CrTa3Te8, two-dimensional structure / r2SCAN (remark: not the ground state) / net moment: 0.22 μB per atom
CoRh (10-10) surface [R-3m, #166], 4.6 Å film / PBE / net moment: 1.42 μB per atom
MnNaH4 (010) surface [Cmmm, #65], 13.5 Å film / PBEsol / net moment: 0.47 μB per atom
hexagonal close-packed Ni (10-10) surface, 8.5 Å film / PBEsol / net moment: 0.64 μB per atom